Calculations on RuPS in P21/c with r2SCAN yield a C44 of 112 GPa, a C55 of 109 GPa, a C66 of 124 GPa, a C15 of 20.3 GPa, a C25 of -15.0 GPa and a C35 of -27.8 GPa. With r2SCAN+rVV10, we obtain for triclinic C28H12F4I2N2 in P-1, #2 an electron density-of-states effective mass of 6.7 m0, a conduction-band effective DOS at room temperature of 4.3e+20 cm⁻³, an E_CB2 − E_CB1 of 0.60 eV, a hole effective mass of 4.0 m0, a hole density-of-states effective mass of 4.2 m0 and a NV (300 K) of 2.2e+20 cm⁻³. With r2SCAN+rVV10 shifted to the HSE06 gap, we obtain for tetragonal NbCs2I2Cl4 in I4/mmm, #139 an ordinary refractive index at 589 nm of 1.83 and an index of refraction along c at a wavelength of 589 nm of 1.91. Calculations on monoclinic In2ZnSr8 in C2/m, #12 with r2SCAN yield a C44 of 17.7 GPa, a C55 of 8.2 GPa, a C66 of 17.3 GPa, a C15 of -2.7 GPa, a C25 of 0.5 GPa and a C35 of -1.6 GPa. With r2SCAN, we obtain for Ti3Pd3GeSi2 in P-62m a formation enthalpy of -0.8 eV per atom. Calculations on cubic Ru6Sc2BC in Fm-3m, #225 with r2SCAN yield a Sc 3d partial density of states at the Fermi level per eV per Sc atom of 0.67, a Ru 4d partial density of states at the Fermi level per eV per Ru atom of 1.03, a B 2p partial density of states at the Fermi level per eV per B atom of 0.20 and a C 2p partial density of states at the Fermi level per eV per C atom of 0.14. Calculations on tetragonal Bi4PdRh in P4/mmm, #123 with r2SCAN+rVV10 yield a DOS at EF with SOC of 0.45 per eV per atom. With r2SCAN, we obtain for cubic OsGdRa2O6 in Fm-3m, #225 a mean Gd spin moment together with the spin it induces in its surroundings of 6.97 Bohr magnetons and a mean Os spin moment together with the spin it induces in its surroundings of 2.85 Bohr magnetons. With r2SCAN, we obtain for orthorhombic GaCo2La2 in Immm, #71 a per-atom electron population of the occupied Ga(4s) states of 1.2, an occupied Ga 4s band center relative to the Fermi level of -6.86 eV, a per-atom electron population of the occupied Ga(4p) states of 2.3 and an occupied Ga 4p band center relative to the Fermi level of -2.45 eV. Calculations on orthorhombic UKCsSe4 in Cmcm, #63 with r2SCAN+rVV10 yield a calculated minimum vertical gap between the valence and conduction bands of 0.34 eV and a calculated band gap with SOC of 0.00 eV. With r2SCAN, we obtain for trigonal Cu2CaSrSb2 in P-3m1, #164 an average Bader volume per Sr atom of 19.9 Å3, an average Bader volume per Ca atom of 14.4 Å3, an average Bader volume per Cu atom of 19.7 Å3 and an average Bader volume per Sb atom of 37.1 Å3. Calculations on cubic ordered LaSe0.75S0.25 in Pm-3m, #221 with r2SCAN+rVV10 yield a K0 of 78 GPa.